DFT results

Formula & Space group & Case & Method & Remark & Result \\
\hline
surface-hydroxylated m-ZrO2(-111) (4.5 OH_br/nm²) & - & surface Zr atom (bonded to 6 O, and to O of the adsorbate; 1.3 Å below the adsorbate-free surface's top heavy atom) beside reacted dicobalt hexacarbonyl tert-butylacetylene (rearranged), coverage 0.75 per nm² & r2SCAN on r2SCAN+rVV10 geometries & other products may be lower & Bader charge of Zr (ground state) 2.66 e; Bader charge of Zr (with the core hole, counting its charge) 2.69 e \\
Al3Zr & #139 & D023 structure & r²SCAN & - & Bader charge of Zr (on the site beside 12 Al) 0.81 e; Bader charge of Al (on the site beside 8 Al and 4 Zr, the lower of its 2 distinct values) -0.33 e; Bader charge of Al (on the site beside 8 Al and 4 Zr, the higher of its 2 distinct values) -0.23 e; Bader charge of Al (on the site beside 4 Zr and 8 Al) -0.25 e \\